First-principles data

crystal & space group & system & theory & result \\
\hline
V₁₂FeGa₃ & Pmmm, no. 47 & - & r²SCAN & calculated band gap Eg 0.0 eV \\
Sc5Co & C2/m & - & r2SCAN+DMFT at 600 K with a fixed double counting & magnetic-ion PDOS normalized to the total DOS at the poorer DMFT gap edge (0 when the gap is absent or determined by a wide band) 0.00 % \\
Fe₂Ga₃ & P3̄m1, no. 164 & - & r²SCAN & shear modulus of elasticity 60 GPa; E 152 GPa \\
A-site-ordered perovskite SrCu₃Sn₄O₁₂(110) slab & - & - & r²SCAN & specific surface energy 1.5 J m-2 \\
LiCaN(101) slab & Pnma, no. 62 & - & r²SCAN & specific surface energy 1.0 J m-2 \\
chalcopyrite CdGeAs₂ & I4̄2d, no. 122 & - & r2SCAN+rVV10 & net spin moment 0.0 Bohr magnetons per atom \\
FeAsO3 & Pnma & - & HSE & HSE06-calculated average altermagnetic (AM) splitting of opposite-spin bands 0.0294 eV \\
Ti3SnO8 & P2 & (021) surface & r2SCAN+U+rVV10 & specific surface energy 1.5 J m-2 \\
Heusler Co₂TiSn & Fm3̄m, no. 225 & - & PBEsol+DMFT at 600 K with a fixed double counting, paramagnetic & band gap of the paramagnetic state from DMFT 0.0 eV; effective mass enhancement from dynamical mean-field theory 2.06; coefficient of the T-linear electronic heat capacity per formula unit in DMFT 26.1 mJ/(mol K²); largest instantaneous local magnetic moment along one axis from DMFT 1.59 Bohr magnetons; max. long-lived local moment mz (DMFT, PM phase) 0.56 Bohr magnetons \\
CrVS₃ & R3̄, no. 148 & - & r²SCAN & net spin moment 0.4 Bohr magnetons per atom \\
MgCdZn₂Se₄ & I4̄2m, no. 121 & - & r²SCAN & D_calc 4.84 g/cc; signed distance to the hull of all other phases (positive above) 17 meV/atom; cohesive energy Ec 2.95 eV atom⁻¹ \\
wadsleyite (Mg₂SiO₄) & Imma, no. 74 & - & diffusion Monte Carlo on cohesion (with LDA's fixed nodes) & DMC cohesive energy 5.792 eV atom⁻¹ \\
Ba₂Sr(BO₃)₂ & C2/m, no. 12 & - & r²SCAN & D_calc 4.93 g/cc; signed distance to the hull of all other phases (positive above) -2 meV/atom; cohesive energy Ec 6.26 eV atom⁻¹ \\
KSrCeSbO₆ & F4̄3m, no. 216 & - & the RPA on the volume (on r2SCAN's orbitals) & V_RPA 14.66 Å³/atom \\
Cu3Zn & P-6m2 & - & r²SCAN & net spin moment 0.0 Bohr magnetons per atom \\
Ba₂Zr₇O₁₆ & R3̄, no. 148 & - & r²SCAN & D_calc 5.89 g/cc; signed distance to the hull of all other phases (positive above) 34 meV/atom; cohesive energy Ec 7.22 eV atom⁻¹ \\